DFT results

NbF5/Si2H6 thermal ALD of NbSi2 (NbF5 dosed first) on Si-terminated NbSi2(10-12), doses: 10 Pa for 2 s then 100 Pa for 10 s, with 5 s purges | a mean-field microkinetic model on optB88-vdW//rev-vdW-DF2 (worse than guessing on published processes) (remark: this model missed its lab check; saturation is unsure, as dense layers rebuild the surface; a dose's limit may be the assumed depth at some temperatures) | lowest temperature of the ALD window (scanned from 50 to 400 °C): 50 °C | highest temperature of the ALD window (scanned from 50 to 400 °C): 400 °C
thermal ALD of Mo on Mo(321) from Mo(CH2CHCH2)Cp(CO)2, then O3, then H2, doses: 10 Pa for 2 s then 100 Pa for 10 s then 100 Pa for 10 s, with 5 s purges | a mean-field microkinetic model on rev-vdW-DF2 (worse than guessing on published processes) (remark: this model missed its lab check; every site acts as a step edge in the model; the precursor already loosens a ligand as it lands; the model has no sink for the precursor's carbon, so any that stays limits growth; saturation is unsure, as dense layers rebuild the surface; rests on which adsorbates are assumed to crowd each other; the precursor may go on decomposing, so the real window may end far lower; the film may be impure; by-products leave only because the model's crowding weakens their binding) | lowest temperature of the ALD window (scanned from 50 to 400 °C): 300 °C
thermal ALD of Ru on Ru(0001) using Ru(tmm)(CO)3 and N2H4, doses: 10 Pa for 2 s then 100 Pa for 10 s, with 5 s purges, tmm: trimethylenemethane | a mean-field microkinetic model on r2SCAN+rVV10//rev-vdW-DF2 (worse than guessing on published processes) (remark: this model missed its lab check; the model has no sink for the precursor's carbon, so any that stays limits growth) | lowest temperature of the ALD window (scanned from 50 to 400 °C): 350 °C
thermal atomic layer deposition of Rh on the (111) face of rhodium from dicarbonyl(η5-ethylcyclopentadienyl)rhodium(I) and then O2, doses: 10 Pa for 2 s then 100 Pa for 10 s, with 5 s purges | a mean-field microkinetic model on rev-vdW-DF2 (worse than guessing on published processes) (remark: this model missed its lab check; the model has no sink for the precursor's carbon, so any that stays limits growth; the precursor may go on decomposing, so the real window may end far lower; the film may be impure; by-products leave only because the model's crowding weakens their binding) | lowest temperature of the ALD window (scanned from 50 to 400 °C): 175 °C
Ir thermal ALD process Ir(CH2CHCH2)3/O2/NH3 on Ir(111), doses: 10 Pa for 2 s then 100 Pa for 10 s then 100 Pa for 10 s, with 5 s purges | a mean-field microkinetic model on rev-vdW-DF2 (worse than guessing on published processes) (remark: this model missed its lab check; the precursor already loosens a ligand as it lands; the model has no sink for the precursor's carbon, so any that stays limits growth; rests on which adsorbates are assumed to crowd each other; the precursor may go on decomposing, so the real window may end far lower; the film may be impure) | lowest temperature of the ALD window (scanned from 50 to 400 °C): 175 °C
RhF6/purge/SiH4/purge/H2/purge sequence for thermal RhSi ALD on MnP-structured RhSi(011) with Si termination (cell axes b < a < c), doses: 10 Pa for 2 s then 100 Pa for 10 s then 100 Pa for 10 s, with 5 s purges | a mean-field microkinetic model on r2SCAN+rVV10//rev-vdW-DF2 (worse than guessing on published processes) (remark: this model missed its lab check; some by-products' volatility is assumed; saturation is unsure, as dense layers rebuild the surface; a dose's limit may be the assumed depth at some temperatures) | lowest temperature of the ALD window (scanned from 50 to 400 °C): 125 °C | highest temperature of the ALD window (scanned from 50 to 400 °C): 400 °C
RuSi deposition on (110)-oriented, Ru/Si-terminated CsCl-type RuSi by thermal ALD with RuCl4, SiHCl3 and H2 dosed in that order, doses: 10 Pa for 2 s then 100 Pa for 10 s then 100 Pa for 10 s, with 5 s purges | a mean-field microkinetic model on rev-vdW-DF2 (worse than guessing on published processes) (remark: this model missed its lab check; growth from the precursor alone may be false; some by-products' volatility is assumed; a dose's limit may be the assumed depth at some temperatures) | lowest temperature of the ALD window (scanned from 50 to 400 °C): 125 °C | highest temperature of the ALD window (scanned from 50 to 400 °C): 325 °C
thermal ALD of Ni2Si on Ni-terminated δ-Ni2Si(100) (axes b < a < c) from NiCp2, then Si2Cl6, then H2, doses: 10 Pa for 2 s then 100 Pa for 10 s then 100 Pa for 10 s, with 5 s purges | a mean-field microkinetic model on r2SCAN+rVV10//rev-vdW-DF2 (worse than guessing on published processes) (remark: this model missed its lab check; the model has no sink for the precursor's carbon, so any that stays limits growth) | lowest temperature of the ALD window (scanned from 50 to 400 °C): 125 °C
thermal ALD of IrAl on Al/Ir-terminated IrAl(110) from IrCp(CO)2, then Al(N(CH3)2)3, then H2, doses: 10 Pa for 2 s then 100 Pa for 10 s then 100 Pa for 10 s, with 5 s purges | a mean-field microkinetic model on r2SCAN+rVV10//rev-vdW-DF2 (worse than guessing on published processes) (remark: this model missed its lab check; the model has no sink for the precursor's carbon, so any that stays limits growth; near this end, the cycles swing, perhaps falsely, and their mean is taken) | lowest temperature of the ALD window (scanned from 50 to 400 °C): 350 °C
thermal ALD of IrSi on Si-terminated IrSi(011) (axes b < a < c) from IrF6, then SiH3CH3, doses: 10 Pa for 2 s then 100 Pa for 10 s, with 5 s purges | a mean-field microkinetic model on r2SCAN+rVV10//rev-vdW-DF2 (worse than guessing on published processes) (remark: this model missed its lab check; depends on steps whose barriers are unknown; some by-products' volatility is assumed; saturation is unsure, as dense layers rebuild the surface; a dose's limit may be the assumed depth at some temperatures) | lowest temperature of the ALD window (scanned from 50 to 400 °C): 300 °C | highest temperature of the ALD window (scanned from 50 to 400 °C): 300 °C
Mo3Si film grown by thermal ALD from successive MoBr4, SiCl4 and H2 exposures, in that order, on Si-terminated Mo3Si(110), doses: 10 Pa for 2 s then 100 Pa for 10 s then 100 Pa for 10 s, with 5 s purges | a mean-field microkinetic model on optB88-vdW//rev-vdW-DF2 (worse than guessing on published processes) (remark: this model missed its lab check; growth from the precursor alone may be false; a dose's limit may be the assumed depth at some temperatures) | lowest temperature of the ALD window (scanned from 50 to 400 °C): 250 °C | highest temperature of the ALD window (scanned from 50 to 400 °C): 275 °C
thermal ALD of TaSi2 on Si-terminated TaSi2(10-12) from TaF5, then Si3H8, doses: 10 Pa for 2 s then 100 Pa for 10 s, with 5 s purges | a mean-field microkinetic model on optB88-vdW//rev-vdW-DF2 (worse than guessing on published processes) (remark: this model missed its lab check; some by-products' volatility is assumed; saturation is unsure, as dense layers rebuild the surface; a dose's limit may be the assumed depth at some temperatures) | lowest temperature of the ALD window (scanned from 50 to 400 °C): 150 °C | highest temperature of the ALD window (scanned from 50 to 400 °C): 400 °C